First-principles data

a-Ta$_{48}$Al$_{12}$N$_{40}$, rapidly cooled from the liquid state | DFT (PBEsol) (remark: a learned potential made the glass) | shortest distance from Al to the nearest Al 2.54 Å | shortest distance from Al to the nearest N 1.81 Å | shortest distance from Al to the nearest Ta 2.53 Å | shortest distance from N to the nearest N 2.44 Å | shortest distance from N to the nearest Ta 1.93 Å | shortest distance from Ta to the nearest Ta 2.62 Å